DFT results

We ran HSEsol on a Bi-on-Ti substitution in TiAl2 (space group I41/amd) (1/8 substitution) and found that its density of states within about 0.4 eV of the Fermi level is 0.383 states/eV per atom.
When a Mg-on-Fe substitution in cubic FeV2O4 (1/4 substitution) is calculated with v2-sregTM, the density of states within about 0.4 eV of the Fermi level is 0.628 states/eV per atom, the spin polarisation near the Fermi level is 95.62 %, the net spin moment of the cell is 4.002 μB and the largest spin moment on one atom is 3.423 μB.
When a Ga-on-Sn substitution in Au2Zn3Sn2 (space group P63/mmc) (1/12 substitution) is calculated with DFT-PBEsol, the density of states within about 0.4 eV of the Fermi level is 0.317 states/eV per atom.
We ran OFR2 on a neutral Ca-on-Ga antisite defect (8-fold site) in CaIrGa3 (space group I4mm) (25 atoms per supercell) and found that its density of states within about 0.4 eV of the Fermi level is 0.462 states/eV per atom.
When a Ga-on-Si substitution (6-fold site) in Sc3Si5 (space group P31m) (1/15 substitution) is calculated with DFT (r2SCAN), the density of states within about 0.4 eV of the Fermi level is 0.324 states/eV per atom.
When substitutional vanadium (12-fold site) in W (space group Pm-3n) (1/32 substitution) is calculated with DFT-PBEsol, the density of states within about 0.4 eV of the Fermi level is 0.439 states/eV per atom.
When Rh substituting for Pt (11-fold site) in Pt2Si (space group P31m) (1 in 18) is calculated with DFT-PBEsol, the density of states within about 0.4 eV of the Fermi level is 0.270 states/eV per atom.
When Sc4Ir2CuAgAl8 (space group Cm) is calculated with DFT (r2SCAN), the density of states within about 0.4 eV of the Fermi level is 0.405 states/eV per atom and the energy of mixing from Sc2IrCuAl4 and Sc2IrAgAl4 in the Amm2 structure is -2.376 meV/atom.
When Lu substituting for Sc (6-fold site) in Sc5InAl2 (space group I4/mcm) (1 in 20) is calculated with DFT (r2SCAN), the density of states within about 0.4 eV of the Fermi level is 0.925 states/eV per atom.
When TiPtAl (space group P63/mmc) is calculated with OFR2, the density of states within about 0.4 eV of the Fermi level is 0.734 states/eV per atom.
We ran r²SCAN+SOC on a neutral vacant Hf site (next to 8 Zn) in Hf4IrZn3 (space group Pmmm) (32 atoms per supercell) and found that its density of states within about 0.4 eV of the Fermi level is 0.495 states/eV per atom.
We ran DFT-PBEsol on Ba5Ga5Sn (space group P-6m2) and found that its density of states within about 0.4 eV of the Fermi level is 0.443 states/eV per atom.